Crystal & Symmetry & System & Theory & Small-strain shear modulus [GPa] \\
\hline
RuSi & Pm$\bar{3}$m & fully relaxed (123)[$\bar{1}$$\bar{1}$1] shear deformation & DFT-r2SCAN & 128 \\